{"formula": "AgAl5", "sg": "P-3m1, #164", "case": "(10-10)-oriented surface, 12.4 Å thick", "xc": "GGA-PBEsol", "work function φ [eV]": 4.32}
{"formula": "IrMn2N", "sg": "P-6m2, #187", "case": "(11-20)-oriented surface, 9.2 Å thick", "xc": "HSE", "remark": "doubtful", "work function φ [eV]": 4.13}
{"formula": "AlB2CoMn", "sg": "Amm2, #38", "case": "(010)-oriented surface, 10.1 Å thick", "xc": "GGA-PBEsol", "work function φ [eV]": 4.89}
{"formula": "Ir7Rh3", "sg": "C2/m, #12", "case": "(010)-oriented surface, 7.6 Å thick", "xc": "HSE", "work function φ [eV]": 5.61}
{"formula": "Mn4TiZr", "case": "film, in (10-10) orientation,, approximately 12 Å thick, with Co on the outermost Mn sites", "xc": "GGA-PBEsol", "remark": "doubtful", "work function φ [eV]": 3.80}
{"formula": "ScAg8", "sg": "I4/mmm", "case": "(110) surface, 18.3 Å film", "xc": "BLYP", "work function φ [eV]": 3.69}
{"formula": "Hf4IrAu", "sg": "P4/mmm", "case": "(110) surface, 6.8 Å film", "xc": "LDA", "work function φ [eV]": 3.65}
{"formula": "AsCoNi", "sg": "F-43m, #216", "case": "(110)-oriented surface, 9.5 Å thick", "xc": "GGA-PBEsol", "work function φ [eV]": 4.79}
{"formula": "AgIn12Bi6", "sg": "R-3", "case": "(0001) surface, 9.2 Å film", "xc": "r²SCAN", "work function φ [eV]": 3.85}
{"formula": "Al2HfTa2", "case": "film, in (100) orientation,, around 11 Å in thickness, indices relative to the ordered structure's axes, outermost Al exchanged for Ga", "xc": "mBEEF", "work function φ [eV]": 4.19}
{"formula": "AlHfIr2Sr", "sg": "I-4m2, #119", "case": "(100)-oriented surface, 12.7 Å thick", "xc": "HSE", "work function φ [eV]": 3.54}
{"formula": "AlIn4Ti5", "sg": "P4/mmm, #123", "case": "(101)-oriented surface, 8.7 Å thick", "xc": "GGA-PBEsol", "work function φ [eV]": 3.77}
{"formula": "Cu8Sn", "sg": "I4/mmm, #139", "case": "(001)-oriented surface, 3.7 Å thick", "xc": "HISS", "remark": "doubtful", "work function φ [eV]": 4.38}
{"formula": "Bi2Hg", "sg": "P-3m1, #164", "case": "(10-11)-oriented surface, 9.4 Å thick", "xc": "HSE", "work function φ [eV]": 4.05}
{"formula": "Al2Ru3Ti", "sg": "P4/mmm, #123", "case": "(110)-oriented surface, 8.5 Å thick", "xc": "HISS", "work function φ [eV]": 4.74}
{"formula": "CrRh2", "sg": "Cmcm, #63", "case": "(010)-oriented surface, 6.8 Å thick", "xc": "r2SCAN+rVV10", "work function φ [eV]": 5.06}
{"formula": "FeRh5Ga4", "sg": "P4/mmm", "case": "(110) surface, 8.4 Å film", "xc": "HSE", "work function φ [eV]": 4.80}
{"formula": "Ti4Ir3", "sg": "P63/m", "case": "(0001) surface, 11.0 Å film", "xc": "HSE", "work function φ [eV]": 4.34}
{"formula": "AgInSn3", "sg": "C2/m, #12", "case": "(001)-oriented surface, 5.8 Å thick", "xc": "HISS", "remark": "doubtful", "work function φ [eV]": 4.35}
{"formula": "In5S7", "sg": "C2/m, #12", "case": "(110)-oriented surface, 10.8 Å thick", "xc": "PBEsol+D3(BJ)", "work function φ [eV]": 5.28}
{"formula": "AuGa6Ru5", "sg": "Immm, #71", "case": "(001)-oriented surface, 6.4 Å thick", "xc": "r²SCAN", "work function φ [eV]": 4.80}
{"formula": "AgHfSc", "sg": "Pnma, #62", "case": "(001)-oriented surface, 6.0 Å thick", "xc": "WC", "work function φ [eV]": 3.78}
{"formula": "MoS2Se2Ta", "case": "isolated sheet", "xc": "r2SCAN+SOC", "remark": "doubtful", "work function φ [eV]": 5.99}
{"formula": "PtSe8Sn2Ta", "sg": "Pm, #6", "case": "isolated sheet, thickness of 2 layers", "xc": "HISS+SOC", "work function φ [eV]": 5.38}